Simulation summary

At the BLYP level, the Li-Ba-Bi compound LiBaBi [P6$_{3}$/mmc] (fixed LiBaSb cell) shows a calculated band gap of 0.75 eV. According to LAK, the Hf-Zr-Ti-Al compound Hf$_{2}$ZrTi$_{3}$Al$_{6}$ [C2/m] (remark: doubtful: it includes the strain energy of another functional's geometry) has an energy of mixing from HfTiAl2 and ZrTiAl2 in the P4/mmm structure of 0.331 meV/atom. At the DFT-PBEsol level, Ba1 O5 Si1 Zr1 [C2/c] shows an energy of formation of -3.19 eV/atom. According to hybrid DFT (HSE06), MnFe$_{2}$Si (manganese iron silicide) [Fm$\bar{3}$m] (+0.8% isotropic strain within the (110) plane) (remark: doubtful; without LO-TO splitting) has a top optical phonon of 337 cm-1. According to r²SCAN+rVV10, Sc2AgGa [P4/mmm] has a density of states within about 0.2 eV of the Fermi level of 0.753 states/eV per atom. According to LAK, cubic HfO$_{2}$ [Fm$\bar{3}$m] (remark: doubtful: it includes the strain energy of another functional's geometry) has an energy relative to the Pca21 structure of 72.92 meV/atom. According to DFT-PBEsol, Sr6CuN [C2/m] (cell parameters taken from Sr6AuN) has a density of states within about 0.2 eV of the Fermi level of 0.767 states/eV per atom. At the DFT (r2SCAN) level, As1 Bi1 P2 Sc4 [P2/m] shows an energy of formation of -1.42 eV/atom. According to DFT-PBEsol, ordered Hf$_{0.5}$Ti$_{0.5}$GeO$_{4}$ [Cmm2] has a lowest optical phonon at the zone centre (negative if imaginary) of 66.25 cm⁻¹, a mean lattice thermal conductivity at 300 K of 6.418 W/(m K) and a mean lattice thermal conductivity at 300 K with a single isotope of each element of 6.452 W/(m K). According to optB86b-vdW, Br2 Cl1 I3 Rb2 Zr1 [Cm] has an energy of formation of -1.81 eV/atom. According to DFT-PBEsol, ordered ZrW$_{0.5}$Mo$_{0.5}$ [P4mm] has a resistivity times mean free path, ρλ (in the basal plane) of 7.426 10⁻¹⁶ Ω m², a resistivity times mean free path, ρλ (along c) of 13.24 10⁻¹⁶ Ω m², a Poisson's ratio (Hill average) of 0.311, a longitudinal speed of sound in a polycrystal of 4.793 km/s, a transverse speed of sound in a polycrystal of 2.509 km/s and an elastic Debye temperature of 316.5 K. At the DFT (r2SCAN) level, BaAl2B2O7 [R32] (on the lattice of BaSb2B2O7) shows a mean distance to the nearest neighbour of 1.611 Å and a mean distance from the Al site to its 3 nearest neighbours of 1.689 Å.